1. Ag3 Au4 In2 (C2/m): rev-vdW-DF2 density of states within about 0.2 eV of the Fermi energy 0.303 states/eV per atom
2. (11$\bar{2}$0) Hf3 Rh1 S6 surface (R$\bar{3}$), thickness t = 12.1 Å: HSE03 density of states within about 0.2 eV of the Fermi energy 0.234 states/eV per atom
3. La4Te3S (R-3m), (11-20) surface, 6.5 Å film: DFT-PBEsol density of states within about 0.2 eV of the Fermi energy 0.595 states/eV per atom
4. Co1 Cu3 Ti4 (I4mm): optPBE-vdW density of states within about 0.2 eV of the Fermi energy 0.803 states/eV per atom
5. (10$\bar{1}$0) Co2 Ir1 Ti3 surface (P$\bar{3}$m1), thickness t = 3.7 Å: DFT (r2SCAN) (remark: doubtful) density of states within about 0.2 eV of the Fermi energy 0.716 states/eV per atom, spin polarization near the Fermi level -20.91 %, largest single-site spin moment (m$_{max}$) 1.517 μ_B
6. Nb, (001)-cut slab, ~14 Å thick, outermost Nb replaced by Ti: DFT-PBEsol density of states within about 0.2 eV of the Fermi energy 1.398 states/eV per atom, spin polarization near the Fermi level 5.59 %, largest single-site spin moment (m$_{max}$) 0.757 μ_B
7. Co1 Ni3 Pt2 (P$\bar{3}$m1): HSE12s density of states within about 0.2 eV of the Fermi energy 0.242 states/eV per atom, spin polarization near the Fermi level 5.51 %
8. (101) La4 Sc1 surface (I4/mmm), thickness t = 7.2 Å: DFT-PBEsol density of states within about 0.2 eV of the Fermi energy 1.585 states/eV per atom
9. (001) Ir2 Rh1 surface (Immm), thickness t = 16.2 Å: DFT-PBEsol density of states within about 0.2 eV of the Fermi energy 1.304 states/eV per atom
10. Ca1 P2 Zr1 (R3m): DFT-PBEsol density of states within about 0.2 eV of the Fermi energy 0.214 states/eV per atom, average band velocity magnitude at E$_F$ 5.259 10⁵ m/s, G$_H$ 46.45 GPa, isotropic Young's modulus in the Voigt–Reuss–Hill (VRH) scheme 117.9 GPa, second-order elastic constant C$_{11}$ 137.5 GPa, second-order elastic constant C$_{12}$ 52.29 GPa
11. Mo1 V2, (110)-cut slab, slab thickness of about 11 Å: rev-vdW-DF2 density of states within about 0.2 eV of the Fermi energy 1.063 states/eV per atom
12. Pt3 Zn2, (0001)-cut slab, t$_{film}$ ≈ 11 Å, surface ∥ parent {111}_cubic, outermost Pt → Ni: LDA+SOC density of states within about 0.2 eV of the Fermi energy 0.735 states/eV per atom
13. Y2C (P-3m1), (11-20) surface, 8.9 Å film: hybrid DFT (HSE06) density of states within about 0.2 eV of the Fermi energy 0.521 states/eV per atom
14. SnGe4C (I-4m2): DFT (r2SCAN) density of states within about 0.2 eV of the Fermi energy 0.163 states/eV per atom
15. (110) Mo1 Nb1 W2 surface (F$\bar{4}$3m), thickness t = 11.2 Å: r²SCAN+SOC (remark: doubtful) density of states within about 0.2 eV of the Fermi energy 0.629 states/eV per atom
16. (11$\bar{2}$0) Mg1 N2 V1 surface (R$\bar{3}$m), thickness t = 7.2 Å: r²SCAN+D3(BJ)-ATM density of states within about 0.2 eV of the Fermi energy 0.212 states/eV per atom, spin polarization near the Fermi level 65.45 %, largest single-site spin moment (m$_{max}$) 0.898 μ_B
17. Au2 In2 Pd3 Sn1 (R3m): GAM density of states within about 0.2 eV of the Fermi energy 0.346 states/eV per atom
18. (010) Nb1 P1 Ta2 surface (Cmcm), thickness t = 4.8 Å: hybrid DFT (HSE06) density of states within about 0.2 eV of the Fermi energy 0.790 states/eV per atom
19. In1 Sb1 Sn1 (P3m1): r²SCAN+SOC density of states within about 0.2 eV of the Fermi energy 0.372 states/eV per atom, average band velocity magnitude at E$_F$ 8.658 10⁵ m/s
20. Cu1 Hf1 Ti1 (I4mm): AM05 density of states within about 0.2 eV of the Fermi energy 0.599 states/eV per atom, average band velocity magnitude at E$_F$ 3.331 10⁵ m/s
21. Ag6 Au3 In2, (001)-cut slab, around 10 Å in thickness, indices relative to the ordered structure's axes, outermost Ag exchanged for Bi: DFT (r2SCAN) (remark: doubtful) density of states within about 0.2 eV of the Fermi energy 0.296 states/eV per atom
22. (11$\bar{2}$0) Au1 C2 Cu1 V4 surface (P$\bar{6}$m2), thickness t = 4.3 Å: hybrid DFT (HSE06) density of states within about 0.2 eV of the Fermi energy 0.368 states/eV per atom
23. P1 Te2 Y3, (10$\bar{1}$0)-cut slab, thickness ≈ 11 Å, indices referred to the ordered cell: DFT-PBEsol density of states within about 0.2 eV of the Fermi energy 0.594 states/eV per atom
24. (100) Ag3 Zr2 surface (P4/nmm), thickness t = 3.5 Å: mBEEF density of states within about 0.2 eV of the Fermi energy 0.902 states/eV per atom
25. (010) Au3 In2 Sb1 surface (Cmcm), thickness t = 7.4 Å: DFT-PBEsol (remark: doubtful) density of states within about 0.2 eV of the Fermi energy 0.541 states/eV per atom
26. Pd2 Sb1 Y1, (11$\bar{2}$0)-cut slab, thickness ≈ 11 Å, indices referred to the ordered cell: DFT-PBEsol density of states within about 0.2 eV of the Fermi energy 0.595 states/eV per atom
27. Au2 Cu1, (001)-cut slab, ~11 Å thick, outermost Au replaced by Ag: HISS (remark: doubtful) density of states within about 0.2 eV of the Fermi energy 0.254 states/eV per atom
28. (100) O3 Ti1 W1 surface (C2/m), thickness t = 20.8 Å: DFT-PBEsol density of states within about 0.2 eV of the Fermi energy 0.461 states/eV per atom
29. MgMnZn6 (Amm2), (010) surface, 8.3 Å film: BEEF-vdW density of states within about 0.2 eV of the Fermi energy 0.553 states/eV per atom, spin polarization near the Fermi level -12.40 %, largest single-site spin moment (m$_{max}$) 2.740 μ_B
30. HfZr3Nb, (010) film, about 14 Å thick (on the ordered crystal's own axes), with Sc for the outermost Zr: hybrid DFT (HSE06) density of states within about 0.2 eV of the Fermi energy 1.021 states/eV per atom
31. TiTaCu (P4/nmm), (100) surface, 4.8 Å film: r²SCAN+D3(BJ) density of states within about 0.2 eV of the Fermi energy 0.823 states/eV per atom
32. (10$\bar{1}$0) Cu2 Si1 surface (P$\bar{6}$2m), thickness t = 21.9 Å: HISS density of states within about 0.2 eV of the Fermi energy 0.238 states/eV per atom